Crystal, Space group, Case, Method, Remark, Result
FeAl5, I4/mcm, -, MVS, -, density of states within about 0.4 eV of the Fermi energy 0.561 states/eV per atom
TiIr2RhAl4, R-3m, -, HISS, "not the ground state; doubtful: the run may have ended in a false, metastable or unconverged electronic or spin state", density of states within about 0.4 eV of the Fermi energy 0.246 states/eV per atom; spin polarization near EF 53.42 %; maximum local spin moment 1.151 Bohr magnetons
LiIn2BiSe2, I-4m2, -, DFT-r2SCAN, doubtful, density of states within about 0.4 eV of the Fermi energy 0.104 states/eV per atom
MoIr2Co, Amm2, -, DFT-HSE06, -, density of states within about 0.4 eV of the Fermi energy 0.388 states/eV per atom; spin polarization near EF 21.04 %; maximum local spin moment 1.995 Bohr magnetons
D019 MoCo3, -, "substitutional aluminum impurity at the molybdenum site, doped with 25% aluminum", PBEsol+SOC, -, density of states within about 0.4 eV of the Fermi energy 1.195 states/eV per atom; cell spin magnetic moment 0.005 Bohr magnetons; maximum local spin moment 0.004 Bohr magnetons
Cu2Te (copper(I) telluride), Cmcm, "neutral vacancy on the copper sublattice (10-fold site), cell size N_atoms = 36", PBEsol+D3, -, density of states within about 0.4 eV of the Fermi energy 0.403 states/eV per atom
CaAu2Si2, I4/mmm, "neutral vacancy on the gold sublattice, cell size N_atoms = 25", DFT-r2SCAN, -, density of states within about 0.4 eV of the Fermi energy 0.299 states/eV per atom
NbW3S7Te, P3m1, "neutral niobium self-interstitial, cell size N_atoms = 36", BEEF-vdW, -, density of states within about 0.4 eV of the Fermi energy 0.368 states/eV per atom
MgSc3N, P1, "substitutional arsenic impurity at the nitrogen site (site 2 of 2), on 1 of 6 sublattice sites", optB88-vdW, -, density of states within about 0.4 eV of the Fermi energy 1.004 states/eV per atom
Ta13W3, Amm2, -, N12, -, density of states within about 0.4 eV of the Fermi energy 1.153 states/eV per atom
ordered AlZrTe0.75Se0.25, I4mm, -, SCAN+rVV10, -, density of states within about 0.4 eV of the Fermi energy 0.646 states/eV per atom
FePd2Ni, P2/m, "neutral nickel-on-palladium antisite defect (next to 2 Fe, 4 Ni and 6 Pd), cell size N_atoms = 32", DFT (LDA), -, density of states within about 0.4 eV of the Fermi energy 1.050 states/eV per atom; spin polarization near EF -60.93 %; cell spin magnetic moment 34.14 Bohr magnetons; maximum local spin moment 2.958 Bohr magnetons
La5Zn2Sn, I4/mcm, -, DFT-r2SCAN, -, density of states within about 0.4 eV of the Fermi energy 1.092 states/eV per atom
Nb5Ag, P2/m, -, DFT-PBEsol, -, density of states within about 0.4 eV of the Fermi energy 0.952 states/eV per atom
Zr2Nb2WC5, Cm, -, DFT-r2SCAN, -, density of states within about 0.4 eV of the Fermi energy 0.292 states/eV per atom
TiTa2Sb, P4_2/mmc, "substitutional molybdenum impurity at the titanium site, on 1 of 8 sublattice sites", DFT-r2SCAN, -, density of states within about 0.4 eV of the Fermi energy 0.837 states/eV per atom
CrPtPdNi, F222, "neutral nickel-on-platinum antisite defect, cell size N_atoms = 32", DFT-PBEsol, -, density of states within about 0.4 eV of the Fermi energy 1.112 states/eV per atom; cell spin magnetic moment 0.000 Bohr magnetons; maximum local spin moment 2.375 Bohr magnetons
Ir4Ni5, I4/mmm, "neutral vacancy on the iridium sublattice, cell size N_atoms = 27", r²SCAN+rVV10, -, density of states within about 0.4 eV of the Fermi energy 1.415 states/eV per atom
Ta2NbWS8, P3m1, "substitutional selenium impurity at the sulfur site (site 4 of 8), on 1 of 32 sublattice sites", optB88-vdW, "doubtful: the cells may differ in a second way, such as a distortion that only some of them made, so their differences needn't come from the stated change", density of states within about 0.4 eV of the Fermi energy 0.495 states/eV per atom
ZrTi5C6, P4/mmm, "substitutional nitrogen impurity at the carbon site (site 3 of 4), on 1 of 24 sublattice sites", DFT-r2SCAN, -, density of states within about 0.4 eV of the Fermi energy 0.145 states/eV per atom
PtAgBi2O6, R3, "neutral interstitial boron atom, cell size N_atoms = 30", DFT-r2SCAN, -, density of states within about 0.4 eV of the Fermi energy 0.010 states/eV per atom
ordered Ba0.5Ca0.5AgZn, C2/m, -, vdW-DF3-opt2, -, density of states within about 0.4 eV of the Fermi energy 0.632 states/eV per atom
TaMoN, P4/nmm, "substitutional magnesium impurity at the molybdenum site, on 1 of 8 sublattice sites", TASK, -, density of states within about 0.4 eV of the Fermi energy 0.298 states/eV per atom
Cd6SSe5, Cmmm, "neutral interstitial hydrogen atom, cell size N_atoms = 24", DFT-r2SCAN, -, density of states within about 0.4 eV of the Fermi energy 0.066 states/eV per atom
MgAuAg3, C2/c, "substitutional copper impurity at the magnesium site, on 1 of 6 sublattice sites", HISS, -, density of states within about 0.4 eV of the Fermi energy 0.220 states/eV per atom
RbCuFCl2, I4/mcm, "Br substituting for F, 1 in 6", rMS-RPBEl, -, density of states within about 0.4 eV of the Fermi energy 0.201 states/eV per atom
Mn2CoGe, F-43m, "Hf substituting for Co, 1 in 8", DFT-PBEsol, doubtful, density of states within about 0.4 eV of the Fermi energy 0.836 states/eV per atom; maximum local spin moment 2.657 Bohr magnetons
La2Ni3Ga2, P21/m, "neutral La vacancy (12-fold site), 28-atom cell", DFT-HSE06, -, density of states within about 0.4 eV of the Fermi energy 0.459 states/eV per atom
Ti2PtSi2, P4/mbm, "neutral interstitial boron atom, cell size N_atoms = 30", DFT-PBEsol, -, density of states within about 0.4 eV of the Fermi energy 0.537 states/eV per atom
CrPd3Au2, P2/m, -, DFT-PBEsol, -, density of states within about 0.4 eV of the Fermi energy 0.899 states/eV per atom; maximum local spin moment 3.192 Bohr magnetons
Ba2Zn3In4Sn, P-4m2, "substitutional strontium impurity at the barium site, doped with 25% strontium", rev-vdW-DF2, "doubtful: the k-mesh, or the interpolation on it, may be too coarse", density of states within about 0.4 eV of the Fermi energy 0.356 states/eV per atom
Ta3V7Ge6, P-62m, "neutral Ta-on-V antisite (5-fold site), 32-atom cell", DFT-HSE06, -, density of states within about 0.4 eV of the Fermi energy 0.410 states/eV per atom